Computed values

low-density a-InGaZnO4 model with ρ = 4.75 g·cm⁻³, O atom (bonded to 2 In and 1 Ga; 3.94 Å from the defect) at an O vacancy (charge 0; the missing O was bonded to 3 In; nearest metals In at 1.9 Å, In at 2.0 Å, In at 3.0 Å, Zn at 3.3 Å and In at 3.6 Å)
functional: r2SCAN meta-GGA
remark: not checked against measurements; a learned potential made the glass; with the core hole its sign may differ
initial-state O 1s core-level binding energy shift relative to the O average in the defect-free film: -0.11 eV
initial-state O 1s core-level binding energy shift relative to the same atom in the defect-free structure: -0.01 eV

a-InGaZnO (In:Ga:Zn = 4:2:3), O atom (bonded to 3 In; 2.83 Å from the defect) at an O vacancy (charge 0; the missing O was bonded to 4 In; nearest metals In at 2.2 Å, In at 2.2 Å, In at 2.4 Å, In at 2.4 Å and In at 3.1 Å)
functional: r2SCAN meta-GGA
remark: not checked against measurements; a learned potential made the glass; with the core hole its sign may differ
initial-state O 1s core-level binding energy shift relative to the O average in the defect-free film: 0.07 eV
initial-state O 1s core-level binding energy shift relative to the same atom in the defect-free structure: 0.41 eV

a-InGaZnO (In:Ga:Zn = 2:1:1), O atom (neighbours Zn at 1.95 Å (which has 4 O), Zn at 2.01 Å (4 O), In at 2.04 Å (4 O), Zn at 2.34 Å (5 O); 3.06 Å from the defect) at an O vacancy (charge 0; the missing O was bonded to 3 In and 1 Zn; nearest metals Zn at 1.7 Å, In at 2.1 Å, In at 2.1 Å, In at 2.6 Å and In at 3.5 Å)
functional: r2SCAN meta-GGA
remark: not checked against measurements; a learned potential made the glass; with the core hole its sign may differ
initial-state O 1s core-level binding energy shift relative to the O average in the defect-free film: 0.06 eV
initial-state O 1s core-level binding energy shift relative to the same atom in the defect-free structure: -0.44 eV